Computed values

1. silicon disulfide, sheet: r²SCAN ionization potential 6.86 eV
2. ordered Cd0.5Hg0.5Te0.375S0.125Se0.5 (R3m, #160): PBE+D3 (remark: doubtful: it includes the strain energy of another functional's geometry) formation energy -0.31 eV per atom
3. ordered Sn0.125Ge0.125Si0.75 (R3m, #160): r²SCAN lattice constant a 7.931 Å, lattice constant c 9.691 Å
4. Cu3AgBr4 (P-43m): vdW-DF-cx formation energy -0.37 eV per atom
5. NbAsP (C2/m), W substituting for Nb, 16.7% W: PBE calculated gap between filled and empty levels 0.000 eV
6. (110)-oriented zincblende gallium antimonide surface, film thickness 4.3 Å: HSE06 ionization potential 5.22 eV [expt.: ionisation energy = 4.76 eV (single crystal, (110) face, photoelectric threshold)]
7. Co3NiO6 (cobalt nickel oxide) (R3, #146): SevenNet-l3i5 (machine-learned potential) bulk modulus 155 GPa
8. Ge9Si26P (R3m, #160): r²SCAN calculated widest gap near the Fermi level 0.424 eV, calculated gap between filled and empty levels 0.000 eV
9. YGaN2 (yttrium gallium nitride) (P-4m2, #115), calcium incorporated on the yttrium sublattice (Ca_Y), substitution level 1/8: PBEsol (remark: doubtful) net spin moment of the cell 0.254 μB, largest spin moment on one atom 0.019 μB
10. (11-20)-oriented ordered Cd0.5Zn0.5Se surface (P3m1, #156), film thickness 8.2 Å: r²SCAN+D3(BJ)-ATM (remark: doubtful: it includes the strain energy of another functional's geometry) surface energy 0.39 J/m²
11. HfZr2Ti3N6 (hafnium zirconium titanium nitride) (C2/m, #12), (100)-oriented surface, film thickness 4.7 Å: optB88-vdW density of states within about 0.2 eV of the Fermi level 0.673 states/eV per atom
12. GeSb2Se2Te2 (R3m, #160), sheet, 1 monolayer: LDA calculated band gap 0.42 eV